1. rhombohedral Bi2Te3 [R-3m], O on Te's site, on the 6c site with 3 Bi + 2 Te neighbours at a mean 3.36 Å, in the growth that favours it most, with chemical potentials relative to the elements of -1.87 eV for O and 0 eV for Te: r²SCAN+rVV10 with HSE06 band edges (remark: not checked against measurements) defect formation energy ΔH_D,q (q = +2, E_F = E_V) 1.72 eV, defect formation energy ΔH_D,q (q = 0, E_F = E_V) 1.33 eV, defect formation energy at mid-gap 1.33 eV
2. isolated Ti atom adsorbed on graphene at +3% biaxial strain: transition-state theory on rev-vdW-DF2 with r²SCAN+rVV10's prefactor (remark: the same calculation in r2SCAN+rVV10 missed its lab check on barriers; a closer site of lower spin may have been missed) surface-diffusion hop rate per path, lowest-barrier direction, 25 °C 1900 s⁻¹, surface-diffusion hop rate per path, lowest-barrier direction, 100 °C 210000 s⁻¹, surface-diffusion hop rate per path, lowest-barrier direction, 250 °C 4.8e+07 s⁻¹, surface-diffusion hop rate per path, lowest-barrier direction, 400 °C 9.7e+08 s⁻¹
3. reaction Rh(C2H4)2(acac)* → Rh(CH3C(O)CHC(CH2)O)(C2H4)2* + H* on Rh(111) precovered with 10.2 Si per nm², 1.57 nm² cell, acac: acetylacetonate: rev-vdW-DF2 (remark: this method missed its lab check on clean surfaces' barriers; the surface itself rearranges; the clean surface's value is doubtful; it binds differently on the clean surface) transition-state destabilisation relative to the clean surface, both energies referenced to the gas (positive = less stable) -0.56 eV
4. cobalt monosilicide [P2₁3, #198], freestanding (100) thin film (t = 1.75 nm), film of 32 atomic layers, two mixed Co/Si surfaces cut 0.87 Å above the underlying Co/Si layer, top surface covered with an ordered hydrogen adlayer of 5.2 atoms nm⁻²: RPBE on rescaled r²SCAN geometries (remark: functionals differ widely on its moments) maximum atomic magnetic moment 0.80 μ_B, algebraically smallest magnetic moment on any atom (largest moment defined as positive) -0.06 μ_B, sum of local magnetic moments per 33-atom cell 1.27 μ_B